DFT results

PbMnZnF6 [No. 149], at the lattice parameters of BaMnZnF6; HSE06; mean NN distance: 2.139 angstrom; average nearest-neighbor distance at the 6-coordinate Pb site: 2.565 angstrom
Hf2GeSiO8 [No. 82], +1.5% equibiaxial strain in (001), other strain components zero; r2SCAN; mean NN distance: 1.797 angstrom; minimum first-shell distance around Si: 1.671 angstrom; longest Si bond length in the first coordination shell: 1.671 angstrom
Sc4CoAg3 [P4/mmm], +3.6% uniaxial strain along [001], other dimensions held; PBEsol; mean NN distance: 2.876 angstrom; minimum first-shell distance around Co: 2.734 angstrom; longest Co bond length in the first coordination shell: 2.734 angstrom
Y2Ru3Cu [No. 166], +3.6% equibiaxial strain in (0001), other strain components zero; r2SCAN; mean NN distance: 2.842 angstrom; minimum first-shell distance around Y: 3.158 angstrom; longest Y bond length in the first coordination shell: 3.341 angstrom
Sn2SeTe [Pmn21], on the lattice of Ge2SeTe; r²SCAN+rVV10; mean NN distance: 2.801 angstrom; average nearest-neighbor distance at the 3-coordinate Sn site: 2.821 angstrom
CaCd5Se6 [No. 12], at the lattice parameters of CaMg5Se6; r2SCAN; mean NN distance: 2.736 angstrom; average nearest-neighbor distance at the 6-coordinate Cd site: 2.763 angstrom
μ-Ta7Co6, +1% equibiaxial strain in (0001), other strain components zero; r2SCAN; mean NN distance: 2.555 angstrom; minimum first-shell distance around Co: 2.434 angstrom; longest Co bond length in the first coordination shell: 3.037 angstrom
ZnSiP2 [No. 39], at the lattice parameters of ZnGeP2; r2SCAN; mean NN distance: 2.281 angstrom; average nearest-neighbor distance at the 4-coordinate Si site: 2.298 angstrom
HfZrTi2Ni4Si4 [No. 8], uniaxial [100] strain of +2.4%, laterally clamped; r2SCAN; mean NN distance: 2.425 angstrom; minimum first-shell distance around Zr: 2.656 angstrom; longest Zr bond length in the first coordination shell: 3.195 angstrom
PdIn5 [P4/mmm], +1.5% uniaxial strain along [110], other dimensions held; r2SCAN; mean NN distance: 2.841 angstrom; minimum first-shell distance around In: 2.799 angstrom; longest In bond length in the first coordination shell: 3.313 angstrom
Ga6AlP6Sb [No. 160], at the lattice parameters of Ga6AlAs6Sb; r2SCAN; mean NN distance: 2.448 angstrom; average nearest-neighbor distance at the 4-coordinate P site: 2.463 angstrom
YPdGa [No. 189], -2.4% equibiaxial strain in (0001), other strain components zero; r2SCAN; mean NN distance: 2.726 angstrom; minimum first-shell distance around Y: 2.874 angstrom; longest Y bond length in the first coordination shell: 3.187 angstrom
AgSbGa2S5, sheet, +1% biaxial strain in its plane; r2SCAN; mean NN distance: 2.392 angstrom; height difference Δz between the highest and lowest atoms: 12.56 angstrom; minimum first-shell distance around Sb: 2.703 angstrom; longest Sb bond length in the first coordination shell: 2.819 angstrom
In6N5As [No. 157], uniaxial [11-20] strain of -2.4%, laterally clamped; r2SCAN; mean NN distance: 2.184 angstrom; minimum first-shell distance around As: 2.543 angstrom; longest As bond length in the first coordination shell: 2.592 angstrom
ordered MnS0.5Se0.5 [No. 141], at the lattice parameters of Mg2SSe; r2SCAN; mean NN distance: 2.598 angstrom; average nearest-neighbor distance at the 6-coordinate Mn site: 2.667 angstrom
Ni10HgAu [No. 12], strained +6.75% in shear between [010] and [100]; PBEsol; mean NN distance: 2.435 angstrom; minimum first-shell distance around Au: 2.467 angstrom; longest Au bond length in the first coordination shell: 2.639 angstrom
monoclinic Ag2CO3, uniaxial [001] strain of +2%, laterally clamped; HSE06; mean NN distance: 1.594 angstrom; minimum first-shell distance around Ag: 2.209 angstrom; longest Ag bond length in the first coordination shell: 2.515 angstrom
ordered Mg0.25Zn0.75O [No. 26], strained +3% in shear between [010] and [001]; r2SCAN; mean NN distance: 1.968 angstrom; minimum first-shell distance around O: 1.956 angstrom; longest O bond length in the first coordination shell: 1.989 angstrom
Pt5Li [No. 123], at the lattice parameters of Pt5Cu; r2SCAN; mean NN distance: 2.706 angstrom; average nearest-neighbor distance at the 12-coordinate Li site: 2.686 angstrom
Mo4GaTe4Se4 [No. 216], +1.5% equibiaxial strain in (001), other strain components zero; PBEsol; mean NN distance: 2.511 angstrom; minimum first-shell distance around Te: 2.566 angstrom; longest Te bond length in the first coordination shell: 2.566 angstrom
SrNiP6 [C2/m], on the lattice of SrPdP6; r2SCAN; mean NN distance: 2.339 angstrom; average nearest-neighbor distance at the 4-coordinate Ni site: 2.282 angstrom
Hf3Co6B3Si2Ge [No. 42], -2.25% equibiaxial strain in (001), other strain components zero; r2SCAN; mean NN distance: 2.175 angstrom; minimum first-shell distance around Hf: 2.637 angstrom; longest Hf bond length in the first coordination shell: 3.047 angstrom
Sc5RhAu4 [No. 123], at the lattice parameters of Sc5RhPd4; r2SCAN; mean NN distance: 2.832 angstrom; average nearest-neighbor distance at the 8-coordinate Au site: 2.859 angstrom
SrTa2As2O11 [No. 8], at the lattice parameters of SrTa2V2O11; HSE06; mean NN distance: 1.802 angstrom; average nearest-neighbor distance at the 4-coordinate As site: 1.694 angstrom